Crystal, Space group, Theory, Maximum absolute local magnetic moment on Fe (atomic-sphere integration) [Bohr magnetons]
trigonal Cl6FeKRh, P312, HSE, 3.62